With B3LYP-D4/C-PCM, we obtain for the third transition state of the Sc-N bond rupture mechanism in the wet etching of ScN by aqueous HF<sub>2</sub>⁻ (cluster model Sc(OH)F(H<sub>2</sub>O)-NHSc(OH)<sub>2</sub>(H<sub>2</sub>O)) (3 further explicit waters, etchant at 1 mol/L, a path on which the metal first binds the new group; at this point: Sc-N breaks and H transfer) a distance between the central Sc and the leaving N of 2.538 Å and a magnitude of the imaginary frequency ν‡ of 1060 cm⁻¹.